Computed values

## Al4MgSr (P6/mmm), +2% axial strain along [11-20] at fixed cross-section
PET-MAD-S 1.6 (machine-learned potential) results
remark: without LO-TO splitting
highest zone-center phonon: 306 cm-1

## Cl4Cs2RbTl (I4/mmm), under uniaxial strain of +2% in the [001] direction
PBEsol results
energy relative to the unstrained cell: 1.341 meV/atom
uniaxial stress, positive in tension: 0.609 GPa

## As2Cu2HgSr (P-3m1)
r2SCAN results
formation energy: -0.37 eV/atom

## PdPtZnZr (Imm2)
HSE06 results
bulk modulus: 166 GPa

## CsSbZn (F-43m)
HSE06 results
calculated band gap: 0.00 eV

## Ga2IrRuSr (I-4m2)
PET-OMat-S (machine-learned potential) results
lowest optical phonon at the zone centre (negative if imaginary): 39.52 cm⁻¹

## CoGeRh2Y2 (C2/m)
PBEsol results
calculated band gap: 0.00 eV

## D023 InPd3, -2% equibiaxial strain in (100)
r2SCAN results
lowest optical phonon at the zone centre (negative if imaginary): 98.42 cm⁻¹

## Nb2Pd (Fmmm), -0.5% biaxial strain in the (100) plane
r2SCAN results
lowest optical phonon at the zone centre (negative if imaginary): 89.81 cm⁻¹

## HgPbSeTe (P-6m2)
r²SCAN+rVV10 results
calculated band gap: 0.00 eV

## CrTiAs2 (P-3m1)
PBEsol results
magnetic moment: 0.00 μB/atom

## Cd3SeTe2 (Immm)
PET-OMAD-S (machine-learned potential) results
volume: 25.5 Å³/atom